DFT results

[r²SCAN] trigonal Al6PAs2Sb3 [P3m1], (0001) plane strained biaxially by +0.75%: elastic strain energy = 1.304 meV/atom, direction-averaged in-plane stress σ_ip (positive for tension) = 1.078 GPa
[PBEsol+DMFT] cubic CrIr3 [Pm-3m], (110) plane strained biaxially by -1.5%: largest local d moment surviving at long times in the paramagnet = 0.957 Bohr magnetons, maximum equal-time d-shell moment = 2.235 Bohr magnetons, quasi-particle mass in units of the bare band mass = 1.666
[HSE] BeAu2SiSe4 [I-42m]: theoretical E_g = 0.83 eV
[r2SCAN-L] tetragonal MnFe2Ni [I4/mmm], (001) plane strained biaxially by +1%: DOS near E_F (about ±0.2 eV) = 0.899 states/eV per atom, average Fermi velocity = 2.905 10⁵ m/s, spin polarization near the Fermi level = -1.38 %, maximum site-projected spin moment = 2.111 Bohr magnetons
[r²SCAN] Y2VPO8 [I-4m2]: conduction-band effective mass = 1.84 mₑ
[r²SCAN] monoclinic Ba2ReH7 [Cm], (001) plane strained biaxially by -1.6%: cell parameter a = 7.967 Å, b lattice parameter = 8.557 Å, c = 5.753 Å, density = 5.490 g/cc, avg. NN distance r_NN = 1.892 Å, shortest Re–neighbor distance in the first coordination shell = 1.682 Å
[M08-HX] monoclinic CsKPdO2 [C2/m], constrained to the KRbPdO2 lattice: theoretical minimum vertical band gap = 6.833 eV
[GGA-PBEsol] orthorhombic ScAl2N3 [Imm2]: E_form = -1.51 eV/atom
[GGA-PBEsol] cubic Co3Ni [Pm-3m], under an applied pressure of 6 GPa: volume per atom = 10.1 A^3/atom
[HSE] triclinic BeZnSn2Sb3P [P1]: conduction-band effective mass = 0.18 mₑ
[PET-OMat-S (machine-learned potential)] tetragonal LiCuGa2S4 [I-42m]: E_form = -0.80 eV/atom
[HSE] hexagonal SrAuP [P-6m2]: DOS near E_F (about ±0.2 eV) = 0.160 states/eV per atom, average Fermi velocity = 4.060 10⁵ m/s, Voigt–Reuss–Hill shear modulus = 38.20 GPa, Hill-averaged Young's modulus = 96.77 GPa, C11 = 150.1 GPa, C12 = 61.09 GPa